We ran DFT-HSE06 on TiVCr₄ (F4̄3m) and found that its K_0 is 248 GPa. We ran TASK on Fr₃At₂IBr₃Cl₃ (Cm) (remark: doubtful) and found that its directional harmonic mean hole mass ⟨1/m_h*⟩⁻¹ is 1.675 m0.